DFT results

compound	case	method	remark	result
Pt(MeCp)Me3 adsorbed on bare NiSi(010), in the setting Pnma, whose b is the shortest axis	coverage 0.89 per nm², intact	r2SCAN+rVV10	partly dissociated, with a bond stretched by over 18%; the thin slab distorts; the surface is metastable, as it has a lower form; at best metastable, as a reacted form is lower in r2SCAN+rVV10	shortest bond from adsorbate Pt to surface Si 2.47 angstrom; shortest bond from adsorbate C to surface Si 1.97 angstrom; maximum adsorption-induced Pt–C bond length change 1.939 angstrom; largest-magnitude change in C-C bond length on adsorption (signed) 0.076 angstrom; maximum adsorption-induced C–H bond length change 0.029 angstrom
Si-terminated PtSi(011) slab (axes b < a < c) carrying adsorbed Pt(CH$_{3}$)$_{2}$	-	rev-vdW-DF2	a pose with a barely broken bond is lower; some starts fell apart, so it may be short-lived	shortest Pt–Si bond length between adsorbate and surface 2.30 angstrom; d$_{min}$(Pt_ads-Pt_surf) 2.89 angstrom; length of the longest Pt-C bond within the adsorbed species 2.08 angstrom; r(C–H) within the adsorbate 1.10 angstrom